Calculated properties

Compound	Case	Functional	O–Nb NN distance [angstrom]
subsurface interstitial O under the Si-terminated NbSi2(10-12) surface	the most weakly bound atom of an adsorbed layer of 4.9 O atoms/nm² (5 per cell), with the others left on the surface, most stable site up to 2.15 Å deep	rev-vdW-DF2	2.21